First-principles data

When BaPb$_7$S$_{12}$Zn$_4$ (space group No. 6) is calculated with DFT-PBE, the formation energy from the elements is -0.7 eV per atom.
We ran PET-MAD-S 1.6 (machine-learned potential) on As$_5$Ga$_6$P (space group No. 8) and found that its formation energy from the elements is -0.5 eV per atom.